Calculated properties

With PET-OMat-S (machine-learned potential), we obtain for the neutral Te vacancy (V_Te) (site 1 of 2) in Y₄SiPTe₂ (P2/m, No. 10) (32-atom cell, from the pure elements) an E_form of 3.6 eV.